The (001) surface of RbBS3 (space group P21/c) (8.4 Å film) was studied in HISS, where its calculated band gap E$_{g}$ equals 4.0 eV. Within HSE06, HfTiGe (10-10) (space group P-62m) (6.1 Å thick film) is found to have a calculated band gap E$_{g}$ of 0.0 eV.